We ran DFT (PBEsol) on Al3As4In3Sb2 [P3m1, #156] and found that its formation energy per atom is -0.2 eV/atom.